non-crystalline Si3N4 with areal densities of 4.3 F and 4.3 NH per square nanometre, reaction N-H* + SiMe3(NMe2) → N-SiMe3* + HNMe2 (SiMe3(NMe2) = (dimethylamino)trimethylsilane), 1.16 nm² cell, gas at 10 Pa by transition-state theory on optB88-vdW//r²SCAN+rVV10 (remark: r2SCAN+rVV10 missed its lab check on sticking probabilities; its edge-sharing tetrahedra may be unusually reactive; one patch of a glass that a learned potential made; the slab has a lower form) → E_a(from adsorbed state, 250 °C) in the Arrhenius rate law 1.18 eV, log10(k/s⁻¹) from the adsorbed state at 250 °C 0.3, base-10 logarithm of the reverse rate coefficient in s⁻¹ at 250 °C -2.8, log10 of the reaction probability at 250 °C -10.0
amorphous SiO2 with 4.1 OH per nm², reaction O-H* + Ru(EtCp)2 → O-Ru(EtCp)* + EtCpH (Ru(EtCp)2 = bis(ethylcyclopentadienyl)ruthenium) at a full inhibitor layer of benzotriazole (bound by benzotriazole + OH* → C6H4N3* + H2O; 2.1 per nm²), 1.45 nm² cell, gas at 10 Pa by transition-state theory on ωB97M-V//r²SCAN+rVV10 (remark: not checked against measurements; an unconfirmed saddle; one patch of a glass that a learned potential made; the slab has a lower form; with estimated vibrations) → E_a(from adsorbed state, 250 °C) in the Arrhenius rate law 2.76 eV, log10(k/s⁻¹) from the adsorbed state at 250 °C -15.6, base-10 logarithm of the reverse rate coefficient in s⁻¹ at 250 °C 4.9, log10 of the reaction probability at 250 °C -23.4